DFT results

Th₂O₂S(011̄3) surface (P3̄m1) by r²SCAN => surface energy 0.9 J/m2